NbPt2 (I4/mmm, No. 139) by GGA-PBEsol -> bulk modulus 263 GPa
AuAlS2 (R-3m, No. 166) by MACE-MPA-0 (machine-learned potential) -> bulk modulus 82 GPa
Ti3Cu2 (I4/mmm, No. 139) by PET-OMat-S (machine-learned potential) -> bulk modulus 119 GPa
Zn2Cd2SeTe3 (C2, No. 5) by Stillinger-Weber (force field) -> bulk modulus 53 GPa